Within PBEsol+DMFT, the (110) surface of VCrMnSi (F-43m) (6.0 Å film) is found to have a maximum PM-phase persistent d-shell moment of 2.303 Bohr magnetons and an instantaneous d-shell moment (maximum over sites) of 2.950 Bohr magnetons.
Within PBEsol+DMFT, Y₂MnGa₈ (Cmmm) is found to have a maximum PM-phase persistent d-shell moment of 1.618 Bohr magnetons and an instantaneous d-shell moment (maximum over sites) of 2.402 Bohr magnetons.
A (100) surface slab of Ru₄Ir₄Co (roughly 8 angstroms thick, using the ordered phase's crystallographic axes, outermost iridium atoms replaced by platinum) was studied in PBEsol+DMFT, where its maximum PM-phase persistent d-shell moment equals 0.620 Bohr magnetons, its instantaneous d-shell moment (maximum over sites) equals 1.660 Bohr magnetons and its quasiparticle mass enhancement equals 1.340.
Within PBEsol+DMFT, neutral antisite Mn on the Sr sublattice in Sr₂MnS₂F₂ (P4̄m2) (28-atom simulation cell) is found to have a maximum PM-phase persistent d-shell moment of 4.924 Bohr magnetons and an instantaneous d-shell moment (maximum over sites) of 4.932 Bohr magnetons.